Calculated properties

4H-SiC, manganese-for-silicon substitution, polytype: 4H, defect charge: 0, total spin: 3/2, Si site: hexagonal, approx. defect point group: C3v; r²SCAN on HSE06 geometries (remark: may be spin-contaminated); total spin population on the C atoms: -0.26 electrons; total spin population on the Mn atoms: 3.05 electrons; total spin population on the Si atoms: 0.21 electrons
o-HfO2 (Pca21) with 6.25 cation % La filled layer by layer into adjacent cation planes stacked along [001] and compensating vacancies at 1.56% of the O positions, Hf30La2O63 cell at zero stress, coherent polarization reversal in which polar layers become spacers and vice versa; r²SCAN+rVV10 (remark: this method missed its lab check; real films switch at far lower fields); forward intrinsic coercive field (maximum-slope estimate from the switching path): 14.9 MV/cm; homogeneous-switching coercive field from the path's steepest slope, backward: 14.3 MV/cm
the gas-phase protolysis AlH(CH3)2 + N2H4 → Al(NH2NH)(CH3)2 + H2; ωB97M-V//ωB97X-D3(BJ) (remark: this method missed its lab check on activation energies); enthalpy of the singlet transition state relative to the separated reactants at 298 K: 1.8 kJ/mol
F-containing amorphous SiO2 (restructured, HF uptake of 4.1 molecules nm⁻²), reaction HF(g) → HF(surface, split or whole), 1.45 nm^2 surface supercell; r²SCAN+rVV10 (remark: not checked against measurements; a rebuilt layer, which a real surface needn't reach; one patch of a glass that a learned potential made); mean differential reaction energy over the range from zero to this coverage: -0.75 eV; mean differential reaction energy over the coverage step from 2.8 per nm² to this coverage: -0.66 eV